When SrAgAuSiTe3Se (P1) is calculated with r2SCAN (remark: doubtful: the cell and its end members may not have kept one structure), the mixing enthalpy with respect to P1 SrAg2SiTe3Se and P1 SrAu2SiTe3Se is -2.045 meV per atom.